When 27R-SiC in #160 ((0001) biaxial strain, ε = +0.8%) is calculated with EDIP (force field), the elastic strain energy is 2.081 meV atom⁻¹ and the mean biaxial stress (tension positive) is 3.987 GPa.
When α-Li₂O ((110) biaxial strain, ε = -4.5%) is calculated with rigid-ion Morse (force field), the elastic strain energy is 24.68 meV atom⁻¹ and the mean biaxial stress (tension positive) is -11.10 GPa.
When WCo in #51 ((001) biaxial strain, ε = -0.75%) is calculated with PET-MAD-S 1.6 (machine-learned potential), the elastic strain energy is 2.317 meV atom⁻¹ and the mean biaxial stress (tension positive) is -3.865 GPa.
When Sc₂SSe₂ in #71 ((001) biaxial strain, ε = +1.5%) is calculated with MS0, the elastic strain energy is 4.109 meV atom⁻¹ and the mean biaxial stress (tension positive) is 2.149 GPa.
When Mg₂Hg₃Se₃Te₂ in #160 ((0001) biaxial strain, ε = +1.5%) is calculated with PBEsol+D3(BJ), the elastic strain energy is 3.177 meV atom⁻¹ and the mean biaxial stress (tension positive) is 1.157 GPa.
We ran r2SCAN meta-GGA on herzenbergite (SnS) ((100) plane strained biaxially by +2%, remaining dimensions unchanged) and found that its elastic strain energy is 4.881 meV atom⁻¹ and its mean biaxial stress (tension positive) is 1.446 GPa.
We ran SevenNet-0+D3(BJ) (machine-learned potential) on cubic perovskite CsCdCl₃ ((001) biaxial strain, ε = +3%) and found that its elastic strain energy is 9.360 meV atom⁻¹ and its mean biaxial stress (tension positive) is 1.609 GPa.
We ran r2SCAN+D3(BJ)-ATM+SOC on HfW₂O₈ in #164 ((0001) plane strained biaxially by +1.6%, remaining dimensions unchanged) and found that its elastic strain energy is 4.772 meV atom⁻¹ and its mean biaxial stress (tension positive) is 2.896 GPa.
We ran DFT (PBEsol) on monoclinic WO3 in P21/c (-2% uniaxial strain along [100]) and found that its elastic strain energy is 0.500 meV atom⁻¹ and its σ (uniaxial, tension positive) is -0.373 GPa.
We ran PET-MAD-S 1.6 (machine-learned potential) on NbPt in #38 (uniaxial strain ε = -0.5% along [001]) and found that its elastic strain energy is 0.230 meV atom⁻¹ and its σ (uniaxial, tension positive) is -0.827 GPa.
We ran AM05 on Ag5BrI4 in I4/mmm (-1% biaxial strain in the (110) plane) and found that its elastic strain energy is 1.363 meV atom⁻¹ and its mean biaxial stress (tension positive) is -0.833 GPa.
When In3AlS6 in Cm (+1.2% shear strain between [100] and [010]) is calculated with DFT-LDA (remark: doubtful: the cells may differ in a second way, such as a distortion that only some of them made, so their differences needn't come from the stated change), the elastic strain energy is -0.340 meV atom⁻¹ and the shearing stress is 0.083 GPa.
When BAlAs2 in Pmm2 (+3% biaxial strain in the (001) plane) is calculated with DFT (PBEsol), the elastic strain energy is 15.88 meV atom⁻¹ and the mean biaxial stress (tension positive) is 4.568 GPa.
When BaSi2 in P6/mmm (-3% biaxial strain in the (11-20) plane) is calculated with MS-B86bl (remark: doubtful), the elastic strain energy is 14.53 meV atom⁻¹.
We ran optPBE-vdW on CaSn₂ in #164 (uniaxial [112̄0] strain of +4.5%, laterally clamped) (remark: doubtful) and found that its elastic strain energy is 11.22 meV atom⁻¹.
When CdZn5S4Se2 in P3m1 (+2.25% shear strain between [0001] and [11-20]) is calculated with r2SCAN meta-GGA, the elastic strain energy is 0.810 meV atom⁻¹ and the shearing stress is 0.536 GPa.